{"compound": "bare (0001)-oriented cobalt surface", "system": "C atom (bonded to H, 2 C and Ru, and to Co of the surface) of intact adsorbed RuCp2, adsorption density 1.19 nm⁻²", "method": "r2SCAN ΔSCF on r2SCAN+rVV10 geometries", "remark": "not checked against measurements; partly dissociated, with a bond stretched by over 18%; at best metastable, as a reacted form is lower", "core-level C 1s binding-energy shift (relative to C bonded to H, 2 C and Ru in gaseous RuCp2, after adding the adsorbate-free surface's work function) [eV]": -0.92, "initial-state part of the C 1s shift (relative to C bonded to H, 2 C and Ru in gaseous RuCp2, after adding the adsorbate-free surface's work function) [eV]": 1.62, "final-state (screening) part of the C 1s shift (relative to C bonded to H, 2 C and Ru in gaseous RuCp2, after adding the adsorbate-free surface's work function) [eV]": -2.54}
{"compound": "gas-phase protolysis TaHCp2Cl2 + HCl → TaCp2Cl3 + H2", "method": "transition-state theory with Eckart tunneling on ωB97M-V//ωB97X-D3(BJ)", "remark": "this method missed its lab check on rates", "log10 of the rate constant in cm³ molecule⁻¹ s⁻¹ (100 °C, high-pressure limit)": -28.4, "log10 of the rate constant in cm³ molecule⁻¹ s⁻¹ (200 °C, high-pressure limit)": -25.3, "log10 of the rate constant in cm³ molecule⁻¹ s⁻¹ (300 °C, high-pressure limit)": -23.3, "log10 of the rate constant in cm³ molecule⁻¹ s⁻¹ (400 °C, high-pressure limit)": -21.8}
{"compound": "ordered AlSb0.125As0.875", "space_group": "#216", "system": "F at an interstitial site (F_i), ordered alloy", "method": "HSE06 hybrid DFT", "distance from the F atom to its nearest neighbour, Al (charge +1) [Å]": 1.74, "distance from the F atom to its nearest neighbour, Al (charge 0) [Å]": 1.94}
{"compound": "the aqueous cleavage of the Si-N bond of Si(NH2)F2-N(SiH3)2 (a cluster model of silicon nitride) by HF with H3PO4", "system": "3 further explicit waters, etchant at 1 mol/L, its parts already together, associative path", "method": "ωB97M-V/C-PCM//B3LYP-D4", "remark": "this method missed its lab check; a structure keeps a stray imaginary mode", "Gibbs energy of the second intermediate relative to the separated reactants (adduct, 25 °C) [kJ/mol]": -38.1}